First-principles data

amorphous SiO₂ surface with an OH density of 4.1 nm⁻², diethyl disulfide adsorbed, 1.45 nm² surface unit cell, gas-phase pressure of 10 Pa
functional: transition-state theory on HSE06-D3(BJ)//r2SCAN+rVV10
remark: not checked against measurements; one patch of a glass that a learned potential made; the slab has a lower form
log10(θ) at adsorption-desorption equilibrium for the intact molecule, 250 °C, reactions ignored: -2.2